Simulation summary

compound & space group & system & functional & remark & result \\
\hline
4H-SiC & P63mc & interstitial C next to interstitial C, 4H polytype, charge +1, spin 1/2, about Cs symmetry, nucleus: Si with 4 C at 1.86 to 1.89 Å, 2.8 Å from the atom with the most spin & DD-PBE0 on HSE06 geometries & - & net unpaired spin inside the atomic Voronoi polyhedron 0.020 electrons \\
diamond cubic Si & Fd-3m & Zn on Si's site next to interstitial F, charge +1, spin 1, about Cs symmetry, nucleus: Si with 4 Si at 2.34 to 2.36 Å, 5.76 Å from the atom with the most spin & DD-PBE0 on HSE06 geometries & the ground state is unsure; not fully relaxed; sensitive to the k-mesh & net unpaired spin inside the atomic Voronoi polyhedron 0.014 electrons \\
monoclinic HfO$_{2}$ & P2$_{1}$/c, monoclinic & Fe at an interstitial site, charge +3, spin 3/2, about Ci symmetry, nucleus: Hf with 7 O at 2.02 to 2.24 Å and 1 Fe at 2.59 Å, 2.59 Å from the atom with the most spin, mean of 2 alike & r²SCAN on HSE06 geometries & - & net unpaired spin inside the atomic Voronoi polyhedron -0.009 electrons \\
α-quartz SiO$_{2}$ & - & Fe replacing Si, charge -1, spin 5/2, about C2 symmetry, nucleus: Si with 4 O at 1.58 to 1.63 Å, 3.14 Å from the atom with the most spin, mean of 2 alike & HSE06 & - & net unpaired spin inside the atomic Voronoi polyhedron 0.014 electrons; s-projected spin magnetization within the atom's PAW sphere 0.003 electrons; p-orbital spin population in the atom's PAW sphere 0.006 electrons; atomic d spin population ρ$_{d}$ (PAW sphere) 0.005 electrons \\
Si2N2O & Cmc21 & Cu on Si's site, charge 0, spin 3/2, about C1 symmetry, nucleus: Si with 1 O at 1.61 Å and 3 N at 1.70 to 1.75 Å, 3.11 Å from the atom with the most spin & HSE06 & - & net unpaired spin inside the atomic Voronoi polyhedron 0.005 electrons; s-projected spin magnetization within the atom's PAW sphere -0.003 electrons; p-orbital spin population in the atom's PAW sphere -0.006 electrons; atomic d spin population ρ$_{d}$ (PAW sphere) 0.007 electrons \\
beta-Si3N4 & P63/m & Pt on Si's site, charge -3, spin 1/2, about C1 symmetry, nucleus: Pt with 4 N at 2.00 to 2.28 Å and 1 Si at 2.30 Å, part of the defect and with the most spin & DD-PBE0 on HSE06 geometries & - & net unpaired spin inside the atomic Voronoi polyhedron 0.603 electrons \\